* YSI in R-3m: optB88-vdW V/N 31.3 Å³/atom